Computed values

transition-state theory on rev-vdW-DF2//r2SCAN+rVV10 gives the reaction MoCl5 → MoCl4* + Cl* at a full inhibitor layer of bis(dimethylamino)dimethylsilane (bound by SiMe2(NMe2)2 + H* → SiC4H12N* + C2H7N; 1.7 per nm²) on non-crystalline HfO₂ with 6.7 surface OH groups per square nanometer (A = 1.19 nm², P = 10 Pa) (remark: not checked against measurements; a higher saddle may lie on the way; a surface atom is drawn up, over an unknown barrier; an unconfirmed saddle; one patch of a glass that a learned potential made; with estimated vibrations) a log10 of the reverse rate constant in s⁻¹ at 400 °C of -0.1.
transition-state theory on r2SCAN+rVV10 gives the etch step CH3Cl(g) → CH3 (on 1 O) + Cl (on 1 Ti) (CH3Cl breaking its C-Cl bond) on pristine rutile TiO₂(110) (cell area 1.15 nm²) (remark: not checked against measurements; sensitive to the slab's thickness) a log10 r (r in s⁻¹ per free site) from the gas phase at 1 Torr, 250 °C of -8.5, a log10 r (r in s⁻¹ per free site) from the gas phase at 1 Torr, 600 °C of -4.2, a log10 of the rate constant (s⁻¹) from the adsorbed state at 25 °C of -16.7, a log10 of the rate constant (s⁻¹) from the adsorbed state at 250 °C of -4.4 and a log10 of the rate constant (s⁻¹) from the adsorbed state at 600 °C of 2.1.
ωB97M-V//ωB97X-D3(BJ) gives the polar dissociation of an isolated W(PF₃)₃ molecule to W(PF₃)₂⁺ and PF₃⁻ by electron impact (remark: not checked against measurements; a ground state's spin is unsure) a thermochemical threshold at 0 K of 10.10 eV.
r2SCAN with HSE06 band edges predicts that As in an interstitial position (Asᵢ) in ordered In₀.₁₂₅Al₀.₈₇₅N (space group Cm, no. 8) (ordered alloy phase, element-referenced arsenic chemical potential: -0.78 eV) (remark: a lower state may be missing; not checked against measurements) has a defect formation energy of the +1 charge state for EF at the valence band edge of 5.96 eV, a defect formation energy of the 0 charge state for EF at the valence band edge of 8.23 eV and a defect formation energy E^f for a mid-gap Fermi level of 8.22 eV.
ωB97M-V//ωB97X-D3(BJ) gives the gas-phase dissociation MoMe2⁺ → MoMe⁺ + CH3 (remark: not checked against measurements) a dissociation energy at 0 K of 2.20 eV.
ωB97M-V//ωB97X-D3(BJ) gives the gas-phase dissociation GaCl(NEtMe)⁺ → GaCl⁺ + NEtMe (remark: not checked against measurements; the ion is at best metastable) a dissociation energy at 0 K of 3.73 eV.
PBE0-D3(BJ)//ωB97X-D3(BJ) predicts that the gas-phase ion-pair formation e⁻ + TiHCl2 → TiHCl⁺ + Cl⁻ + e⁻ (remark: not checked against measurements) has a thermochemical threshold at 0 K of 8.89 eV.
G₀W₀@r2SCAN + r2SCAN relaxation energies predicts that I on a lattice site (I_Ge) in α-Ge (remark: an unsure finite-size correction; spin-orbit coupling matters here, and is left out; not converged with the cell's size; not checked against measurements) has an ε(+1/0) − Ev of 0.61 eV.
scalar-relativistic LDA predicts that an isolated Ar⁰–Cs⁰ atom pair (lowest electronic state found, head-on collision, vs. center-of-mass energy) (remark: not checked against measurements) has a minimum internuclear distance at a collision energy of 1000 eV of 0.599 angstrom and a minimum internuclear distance at a collision energy of 3000 eV of 0.407 angstrom.
transition-state theory on r2SCAN+rVV10 gives the reaction O-H* + BuCHCH2 → O-(BuCHCH2·H)* (BuCHCH2 = 1-hexene) on methylated a-SiO₂ slab modeling SiOCH, bearing 2.8 Si-CH₃ groups and 1.4 OH groups per nm² (A = 1.45 nm², P = 10 Pa) (remark: this method missed its lab check on sticking probabilities; one patch of a glass that a learned potential made; the slab may have a lower form) an Arrhenius parameter Ea for the rate constant from the adsorbed state at 250 °C of 1.74 eV, a base-10 logarithm of the Arrhenius A factor for reaction from the adsorbed precursor state in s⁻¹ at 250 °C of 11.6, a log10(k/s⁻¹) from the adsorbed state at 250 °C of -5.2, a log10 of the reverse rate constant in s⁻¹ at 250 °C of -7.3 and a log10 of the reaction probability per surface collision at 250 °C of -16.9.
B2GP-PLYP-D3(BJ)//ωB97X-D3(BJ) gives the gas-phase ion-pair formation e⁻ + AsHBr → AsBr⁺ + H⁻ + e⁻ (remark: not checked against measurements) a thermochemical threshold at 0 K of 10.85 eV.
DFT (PBEsol) gives chromium-doped AlN, hexagonal BN-like polymorph with planarity enforced, 16.7% cation-site doping (fully relaxed Al₄₀Cr₈N₄₈ supercell, one special quasi-random structure) (remark: not checked against measurements; an electronic state is unsure) a relative energy with respect to the wurtzite phase of 75.6 meV per formula unit.
LAK + Boltzmann transport with a constant mean free path predicts that TaNiP₂ (space group Pnma, no. 62) (r2SCAN-optimized geometry with lattice parameters b < a < c) (remark: not checked against measurements) has a Δρ⊥/ρ0 (orbital, averaged over three axes, Bλ = 100 T·nm) of 1.9 %, a Δρ⊥/ρ0 (orbital, averaged over three axes, Bλ = 1000 T·nm) of 56 %, a longitudinal orbital MR ratio [ρ(B) − ρ(0)]/ρ(0) at Bℓ = 100 T nm, three-axis mean of 0.99 % and a longitudinal orbital MR ratio [ρ(B) − ρ(0)]/ρ(0) at Bℓ = 1000 T nm, three-axis mean of 25 %.
transition-state theory on r2SCAN+rVV10 gives the reaction CH3S* + H2O → MeSH + OH* at a full inhibitor layer of methanethiol (bound by MeSH → CH3S* + ½ H2; 6.1 per nm²) on clean (111) surface of copper (A = 1.48 nm², P = 10 Pa) (remark: this method missed its lab check on layers' densities and losses; a higher saddle may lie on the way; a lower path may exist) an Arrhenius parameter Ea for the rate constant from the adsorbed state at 250 °C of 0.79 eV, a base-10 logarithm of the Arrhenius A factor for reaction from the adsorbed precursor state in s⁻¹ at 250 °C of 10.0, a log10(k/s⁻¹) from the adsorbed state at 250 °C of 2.3, a log10 of the reverse rate constant in s⁻¹ at 250 °C of 12.6 and a log10 of the reaction probability per surface collision at 250 °C of -9.8.
B3LYP-D4/C-PCM predicts that the third transition state in the aqueous cleavage of the Si-N bond of Si(NH2)3-N(SiH3)2 (a cluster model of silicon nitride) by HF with H3PO4 (3 further explicit waters, etchant at 1 mol/L, its parts already together, associative path; at this point: Si-O forms and 2 H transfers) has a r(Si–N_leaving) of 1.752 angstrom, a magnitude of the imaginary wavenumber of 74 1/cm, a length of the partially formed Si-O bond of 2.812 angstrom and an angle between the incoming and leaving groups at the reaction center of 167 °.
LAK on r2SCAN geometries gives an In atom (bonded to 6 O at 2.09 to 2.52 Å) in amorphous phase of InGaZnO₄ (3 K/ps quench) (melt-quench model no. 4, without defects) (remark: such values missed their lab check, which had only other elements; a learned potential made the glass) a ¹¹⁵In NMR quadrupolar coupling parameter C_Q of -254 MHz.
HISS gives molecular N₂ at an interstitial site in a-Ga-Zn-O (Ga:Zn atomic ratio 1:2) (next to a void, where at charge 0 it settles as molecular N₂, both N atoms lacking metal bonds, Fermi level at the bottom of the conduction band, N₂ gas as the reference state) (remark: a learned potential made the glass; not checked against measurements; without dispersion; one site in one model) a charged-state formation energy (q = 0) of 0.44 eV.
ωB97X-D3(BJ) predicts that the reactant complex of the gas-phase abstraction Ni(tmeda)Cl2 + CH3 → Ni(CH3N(CH2)CH2CH2N(CH3)CH3)Cl2 + CH4 (doublet; tmeda: tetramethylethylenediamine) (remark: spin-contaminated) has a C-H bond length (bond that breaks during the reaction) of 1.10 angstrom, a Mayer bond order for the carbon–hydrogen bond that undergoes cleavage in the reaction of 0.95, a d(C–H) for the bond formed by the reaction of 2.82 angstrom and a bond order (Mayer) of the C–H bond formed on going from reactants to products of 0.00.
transition-state theory on optB88-vdW//r2SCAN+rVV10 gives the reaction RuCp2 → C10H9Ru* + H* (by C-H scission; RuCp2 = bis(cyclopentadienyl)ruthenium) at a full inhibitor layer of ethanol (bound by EtOH → C2H5O* + ½ H2; 5.7 per nm²), less one molecule per cell, on bare Ru(0001) (1.57 nm² cell, gas at 10 Pa) (remark: not checked against measurements; from a constrained structure, not a true saddle; the inhibitors move aside, over an unknown barrier; the top may be a constrained point on the way into the layer; with estimated vibrations) an Arrhenius parameter Ea for the rate constant from the adsorbed state at 250 °C of 0.43 eV, a log10(k/s⁻¹) from the adsorbed state at 250 °C of 7.9, a log10 of the reverse rate constant in s⁻¹ at 250 °C of 12.7 and a log10 of the reaction probability per surface collision at 250 °C of -2.8.
r2SCAN meta-GGA predicts that an O-for-As substitution (O_As) in ZB GaAs (neutral charge state, spin S = 1/2, off-site relaxation of oxygen) has an O displacement from the ideal lattice site of 0.61 angstrom.
DFT (PBEsol) predicts that diffusion of the Cu_Nb-V_Nb complex in Nb (space group Im-3m, no. 229) (path: the lowest for long-range travel) (remark: this method makes the host too soft in shear; an unconfirmed saddle; this method missed its lab check) has an activation energy for migration under hydrostatic strain, volume change -1.5% of 0.965 eV, an activation energy for migration under hydrostatic strain, volume change +1.5% of 0.894 eV, an Em at -2% biaxial (110) in-plane strain, most favourable orientation of 0.895 eV, an Em at +2% biaxial (110) in-plane strain, most favourable orientation of 0.869 eV, a diffusion barrier for the most favourable orientation under uniaxial [100] loading, strain -1% of 0.939 eV and a diffusion barrier for the most favourable orientation under uniaxial [100] loading, strain +1% of 0.935 eV.
CCSD(T)//ωB97X-D3(BJ) gives the gas-phase dissociative electron attachment e⁻ + AlH2(OtBu) → AlH2⁻ + OtBu (remark: not checked against measurements) a thermochemical threshold at 0 K of 3.99 eV.
r2SCAN with HSE06 band edges + a polaron self-interaction correction gives a Sr-for-Zr substitution (Sr_Zr) in polar orthorhombic ZrO₂ (remark: a charge may not be stable; the host's gap may be too narrow; the carriers probably lie mostly on the host's atoms) an ε(-1/-2) − Ev of 1.19 eV and an Ec − ε(-1/-2) of 4.31 eV.
r2SCAN+rVV10 predicts that SiMe2(NMe2)2 adsorbed on Mo(110), with half a layer of O in threefold hollows (2×1) (coverage 0.89 per nm², intact) has a net QTAIM charge of the adsorbate of 0.30 e and an adsorption-induced work function change of -1.20 eV.